Simulation summary

With HSE03, we obtain for hexagonal Ti2Sn (P63/mmc, no. 194) a density of states within about 0.4 eV of the Fermi energy of 0.528 states/eV per atom.
Calculations on a neutral aluminum vacancy (V(Al)) (next to 4 Co, 3 Cu and 1 Ru) in rhombohedral RuCo2CuAl4 (R-3m, no. 166) (32-atom simulation cell) with HSEsol yield a density of states within about 0.4 eV of the Fermi energy of 0.389 states/eV per atom.
With BEEF-vdW, we obtain for tetragonal MgNi2In (P4/mmm, no. 123) a density of states within about 0.4 eV of the Fermi energy of 0.573 states/eV per atom.
Calculations on a neutral Au vacancy (next to 11 Au, 1 Ba and 1 Zn) in BaAu11Zn (P-1) (26-atom cell) with DFT-PBEsol yield a density of states within about 0.4 eV of the Fermi energy of 0.273 states/eV per atom.
Calculations on a neutral O vacancy (site 1 of 4) in V2TaNbO8 (Cmm2) (24-atom cell) with DFT-PBEsol yield a density of states within about 0.4 eV of the Fermi energy of 0.412 states/eV per atom, a degree of spin polarisation around EF of 55.20 %, a total spin magnetic moment of the cell of 9.64 μ_B and a max. atomic spin moment ms of 1.964 μ_B.
With DFT-HSE06, we obtain for Sr3Cu9Al2 (C2/m) a density of states within about 0.4 eV of the Fermi energy of 0.371 states/eV per atom.
With DFT-HSE06, we obtain for a neutral P vacancy (next to 1 Co, 2 Fe and 1 P) in FeCoP4 (P2/m) (24-atom cell) a density of states within about 0.4 eV of the Fermi energy of 0.096 states/eV per atom, a degree of spin polarisation around EF of 83.80 %, a total spin magnetic moment of the cell of 3 μ_B and a max. atomic spin moment ms of 1.274 μ_B.
With HISS, we obtain for a neutral tellurium vacancy (V(Te)) (site 1 of 2) in rhombohedral Sc8Si3Te4Se (R-3m, no. 166) (32-atom simulation cell) a density of states within about 0.4 eV of the Fermi energy of 0.297 states/eV per atom.
With DFT-PBEsol, we obtain for Nb3MoWAl (Cm) a density of states within about 0.4 eV of the Fermi energy of 0.859 states/eV per atom and an alloy formation enthalpy from the C2/m parent compounds Mo4WAl and Nb4WAl of 4.956 meV/atom.
Calculations on a tin-on-gallium substitution (Sn(Ga)) in tetragonal YPd5Ga (P4/mmm, no. 123) (sublattice concentration 1/4) with MS-B86bl yield a density of states within about 0.4 eV of the Fermi energy of 0.426 states/eV per atom.
With BEEF-vdW, we obtain for Ta substituting for Nb in HfNb2Mo3 (P4/mmm) (1 in 8) a density of states within about 0.4 eV of the Fermi energy of 1.060 states/eV per atom.
Calculations on a molybdenum-on-vanadium substitution (Mo(V)) in monoclinic Ti4VGe3 (C2/c, no. 15) (sublattice concentration 1/4) with r²SCAN+rVV10 yield a density of states within about 0.4 eV of the Fermi energy of 0.750 states/eV per atom.
With MVS, we obtain for a zirconium-on-aluminum substitution (Zr(Al)) (6-fold site) in trigonal Pt2Al3 (P-3m1, no. 164) (sublattice concentration 1/18) a density of states within about 0.4 eV of the Fermi energy of 0.222 states/eV per atom.
With HISS, we obtain for Zr2TiNb3N6 (P3m1) a density of states within about 0.4 eV of the Fermi energy of 0.260 states/eV per atom.
With r²SCAN+rVV10, we obtain for a neutral silicon vacancy (V(Si)) in tetragonal Cr5MnSi2 (P-4m2, no. 115) (32-atom simulation cell) a density of states within about 0.4 eV of the Fermi energy of 0.721 states/eV per atom.
Calculations on a cadmium-on-silver substitution (Cd(Ag)) in tetragonal Pd6AgSb (P4/mmm, no. 123) (sublattice concentration 1/4) with DFT-PBEsol yield a density of states within about 0.4 eV of the Fermi energy of 0.780 states/eV per atom.